Formula; Space group; Case; Functional; Remark; Result
Sr₂SbTaO₆; Fm3̄m; at p = 6 GPa; DFT (LDA); doubtful: it includes the strain energy of another functional's geometry; enthalpy relative to the R-3 structure 123.5 meV/atom
SnSi₄CGe₄; I4̄m2; -; WC; -; density of states within about 0.2 eV of the Fermi level 0.170 states/eV per atom
Lu2NBi; P4/nmm; -; DFT-PBEsol; -; "density 11.21 g/cm³; mean distance to the nearest neighbour 2.422 Å; lattice constant a 4.402 Å; lattice constant c 8.756 Å; mean distance from the Lu site to its first shell of neighbours 2.261 Å"
C₇H₈N₄O; P2₁; -; rVV10; -; calculated band gap 3.26 eV
molybdenum indium oxide Mo₃InO₉; P6mm; uniaxial strain ε = +2.4% along [0001]; DFT-HSE06; -; largest spin moment on one atom 0.357 μB
Zr2PtNiSi4; Pm; -; DFT-PBEsol; -; density of states within about 0.4 eV of the Fermi level 0.496 states/eV per atom
intermetallic MoAu₅; P6̄2m; -; EAM (force field); -; "shear modulus (Hill average) 28.08 GPa; Young's modulus (Hill average) 79.51 GPa; elastic constant C11 200.6 GPa; elastic constant C12 147.5 GPa; elastic constant C13 123.7 GPa; elastic constant C33 226.6 GPa"
indium gallium sulfide InGaS₂; P3m1; -; PBEsol+D3(BJ); -; hole mass (harmonic mean over directions) 0.386 m_e
Sc₂Sb₄O₈BrCl; I4/mmm; -; rSCAN; -; mean electron mass 0.27 electron masses
zirconium cobalt nickel silicide Zr₂CoNiSi₂; C2/m; uniaxial strain ε = -0.75% along [100]; optB86b-vdW; -; calculated band gap 0.00 eV
ZnGeTe2; P4/mmm; -; PET-OMAD-S (machine-learned potential); without LO-TO splitting; top optical phonon 121 cm⁻¹
intermetallic Ir₅Ru₇; P3m1; -; AM05; -; density of states within about 0.4 eV of the Fermi level 0.860 states/eV per atom